When P as a dilute alloying solute in Ru$_{7}$Co (space group P-6m2) is calculated with r²SCAN (remark: it replaces Ru), the heat of solution ΔH$_{sol}$ at the solubility limit is 1.43 eV and the misfit volume ΔV is -1.5 Å³ per solute atom.

We ran r²SCAN on the dilute point defect O$_\text{C}$ in B1 NbC and found that its heat of solution ΔH$_{sol}$ at the solubility limit is 0.35 eV and its misfit volume ΔV is 0.8 Å³ per solute atom.

When a dilute Ga solute in WGe2 (space group I4/mmm) is calculated with r²SCAN (remark: it replaces Ge), the heat of solution ΔH$_{sol}$ at the solubility limit is -0.25 eV and the misfit volume ΔV is -0.1 Å³ per solute atom.

When a dilute O solute on C's site in W2C (space group Pbcn) is calculated with r²SCAN, the heat of solution ΔH$_{sol}$ at the solubility limit is 2.84 eV and the misfit volume ΔV is 0.9 Å³ per solute atom.

We ran r²SCAN on Si as a dilute alloying solute in Ta$_{3}$Ge (space group I-4) (remark: it replaces Ge) and found that its heat of solution ΔH$_{sol}$ at the solubility limit is 0.09 eV and its misfit volume ΔV is -1.9 Å³ per solute atom.

We ran r²SCAN on a dilute Zn solute in alpha-Ta2C (space group P-3m1) (remark: it replaces Ta) and found that its heat of solution ΔH$_{sol}$ at the solubility limit is 2.40 eV and its misfit volume ΔV is -0.8 Å³ per solute atom.

When Sc as a dilute alloying solute in Al$_{12}$Mn$_{5}$Eu$_{2}$ (space group R-3m) is calculated with r²SCAN (remark: it replaces Eu), the heat of solution ΔH$_{sol}$ at the solubility limit is 0.77 eV, the misfit volume ΔV is -11.2 Å³ per solute atom and the μ$_{solute}$ is -0.2 Bohr magnetons.

We ran r²SCAN on La as a dilute alloying solute in Ni$_{9}$BaAs$_{5}$ (space group P6$_{3}$/mmc) (remark: it replaces Ba) and found that its heat of solution ΔH$_{sol}$ at the solubility limit is -0.32 eV and its misfit volume ΔV is -5.1 Å³ per solute atom.

We ran r²SCAN on Al as a dilute alloying solute in rock-salt ScS (remark: it replaces S) and found that its heat of solution ΔH$_{sol}$ at the solubility limit is 0.93 eV and its misfit volume ΔV is 8.9 Å³ per solute atom.

We ran r²SCAN on Ag as a dilute alloying solute in rhombohedral MoB$_{2}$ (remark: it replaces Mo) and found that its heat of solution ΔH$_{sol}$ at the solubility limit is 2.66 eV and its misfit volume ΔV is 3.6 Å³ per solute atom.

When a dilute Co solute in Zr2TaRu5Si2 (space group P4/mbm) is calculated with r²SCAN (remark: it replaces Ru), the heat of solution ΔH$_{sol}$ at the solubility limit is -0.05 eV, the misfit volume ΔV is -4.1 Å³ per solute atom and the μ$_{solute}$ is 0.8 Bohr magnetons.

We ran r²SCAN on a dilute Sb solute in MoCoB (space group Pnma) (remark: it replaces Mo) and found that its heat of solution ΔH$_{sol}$ at the solubility limit is 3.59 eV and its misfit volume ΔV is 4.3 Å³ per solute atom.